clean Mo(110) vs. hydroxylated m-ZrO$_2$(-111) with 4.5 bridging OH/nm², initial uptake of MoCl5 after the inhibitor pyridine (100 Pa; a full layer wherever it stays), precursor at 10 Pa | transition-state theory on rev-vdW-DF2//r2SCAN+rVV10 (no better than guessing on published processes) (remark: this method missed its lab check on sticking probabilities; first steps on ideal surfaces, not a film's selectivity; the limits are for a further step that takes 1 s or no time; this approach missed its lab check on selectivity; uptake on Mo(110) may be too high; uptake on ZrO2 may be too high) | lower limit of log10 of the uptake-rate ratio Mo(110)/ZrO$_2$ at 400 °C -6.6 | lower limit of log10 of the uptake-rate ratio Mo(110)/ZrO$_2$ at 550 °C -8.6 | upper limit of the log10 uptake-rate ratio Mo(110)/ZrO$_2$ at 400 °C 0.0 | upper limit of the log10 uptake-rate ratio Mo(110)/ZrO$_2$ at 550 °C 0.0